We ran r2SCAN on MoO₇Ta₂ in P2₁/c and found that its net moment is 0.00 μB per atom.
We ran r2SCAN on GaMn₄Zn₅ in P4/m and found that its volume is 14.2 Å³ per atom.
We ran r2SCAN+U+rVV10 on MnO₆SnZn₂ in P222₁ and found that its volume is 11.2 Å³ per atom.
We ran r2SCAN+U+rVV10 on Fe₃(PO₄)(OH)₆·3H₂O in R3m and found that its shear modulus is 35 GPa and its Young's modulus is 88 GPa.
We ran r2SCAN+U on O₄ScVY in Pnma and found that its net moment is 0.00 μB per atom.
In experiments on Mn2O3 (phase not stated), the density is 4.89 g/cm³ (298 K). When dimanganese trioxide in R3̄ is calculated with r2SCAN+U, the density is 5.23 g/cm³ and the energy above competing phases is 64 meV/atom.
We ran r2SCAN+DMFT at 600 K with a fixed double counting on AlMn₃NbZr in P6₃mc (double counting: fixed, bands: r2scan, kelvin: 600) and found that its magnetic ions' share of the states at the poorer edge of the gap by DMFT, taken as 0 if there is no gap or a wide band sets it is 0.00 %.
When Cs2ZnSiS4 in C2 is calculated with r2SCAN, the bulk modulus is 17 GPa.
When Si(BF4)2F2 in I-4m2 is calculated with r2SCAN, the density is 2.01 g/cm³, the energy above competing phases is 94 meV/atom and the cohesive energy is 5.04 eV/atom.
We ran PBEsol on orthorhombic-I ZrO2 in Pbca and found that its net moment is 0.00 μB per atom.
When Co₂IrSb in I4̄m2 is calculated with r2SCAN, the volume is 13.7 Å³ per atom.
We ran r2SCAN+U+rVV10 on NiAl2Cl8 in C2/c and found that its energy of formation is -1.54 eV per atom.
We ran r2SCAN on NdO₅Ru₂ in Pbam and found that its density is 7.30 g/cm³, its energy above competing phases is 96 meV/atom and its states at Fermi level is 0.30 per eV per atom.
We ran r2SCAN+U on O₂₄Ti₅V₁₄ in P3̄m1 and found that its density is 4.75 g/cm³ and its energy above competing phases is 5 meV/atom.
We ran HSE06 on Cs26Al2P6Te7 in P-3 and found that its computed least direct gap is 1.26 eV.
We ran linear response in PBEsol on NiPd₆Se₄ in P2₁2₁2 and found that its electron-phonon coupling λ is 0.40.